DFT results

formula; symmetry; case; method; remark; result
rubidium silver iodide Rb4AgI5; Immm; -; DFT-PBEsol; -; frequency of the lowest Γ-point optical mode (negative values denote imaginary frequencies) -60.46 cm⁻¹
Mg2V2O7; P-1; -; hybrid DFT (HSE06); -; calculated band gap 4.57 eV
Ni2Cu intermetallic; P-3m1; -; r2SCAN-L; -; calculated band gap 0.00 eV
V11Mo intermetallic; Immm; +0.75% strain applied along the [010] axis; DFT-PBEsol; -; "electronic density of states near the Fermi level (within about 0.4 eV) 1.509 states/eV per atom; E_strained − E_unstrained 0.512 meV/atom; uniaxial stress (tension positive) 1.567 GPa"
tin platinum sulfide SnPt3S8; C2/m; -1.2% isotropic strain within the (100) plane; rev-vdW-DF2; -; cell volume per atom 19.5 Å³ per atom
titanium zirconium nitride TiZrN2; P-6m2; -; DFT-PBEsol; -; "electronic density of states near the Fermi level (within about 0.2 eV) 0.274 states/eV per atom; mean carrier speed at the Fermi energy 4.290 10⁵ m/s"
Ru2Pt7; P-31m; -; r2SCAN+SOC; -; calculated band gap 0.00 eV
Au2Pb3 intermetallic; P6_3/mmc; +0.5% isotropic strain within the (0001) plane; PET-MAD-S 1.6 (machine-learned potential); -; cell volume per atom 27.5 Å³ per atom
MgAl2SiO6; R-3; -; DFT-PBEsol; -; "frequency of the lowest Γ-point optical mode (negative values denote imaginary frequencies) 243.1 cm⁻¹; relative permittivity ε_r (electronic contribution, averaged over directions) 3.186; directionally averaged long-wavelength refractive index 1.785; Δn (n_e − n_o) 0.002"
Bi5As4Te; Immm; -; rSCAN; doubtful: it includes the strain energy of another functional's geometry; formation enthalpy 0.01 eV atom⁻¹
manganese cobalt boride MnCoB2; Pmc2_1; pressurized to 6 GPa; HISS; -; "electronic density of states near the Fermi level (within about 0.4 eV) 0.213 states/eV per atom; spin polarization near E_F -10.62 %; highest spin moment of any atom 3.460 μ_B"
BaScGeF; P4/nmm; constrained to the BaAlGeF lattice; SG4; -; electronic density of states near the Fermi level (within about 0.2 eV) 0.491 states/eV per atom